Formula; Space group; Case; Method; Remark; Lowest zone-centre optic mode frequency (negative when imaginary) [cm^-1]
AgTaO3; Pm-3m; -3% biaxial strain in the (001) plane; CHGNet 0.3.0 (machine-learned potential); -; -223.8
NaMgAs; P4/nmm; +2.4% biaxial strain in the (001) plane, other dimensions held; GGA-PBE; doubtful; 52.52
ordered Si₀.₅Ge₀.₂₅Sn₀.₂₅; P3m1; -; GFN1-xTB (tight binding); -; 34.33
KMgH3; Pm-3m; -0.75% biaxial strain in the (001) plane; PBE+D3; -; 179.1
ZnTeCl; P21/m; -; DFT-LDA; -; -131.2
LiNbO₃ (lithium niobate); P4mm; -; GGA-PBEsol; -; 167.1
HfSSe; P3m1; -; rev-vdW-DF2; -; 99.35
Al₂Hf₃Ba₃P₂; P4̄m2; -; SevenNet-l3i5 (machine-learned potential); doubtful: it relaxed to a cell whose proportions differ from the given one's by over 8%; -72.04